Σ51 (117)[1-10] symmetric tilt grain boundary in diamond-cubic C
functional: DFT (r2SCAN)
remark: not checked against measurements; a lower structure may exist; may not be converged
work of separation per unit area: 6.92 J/m2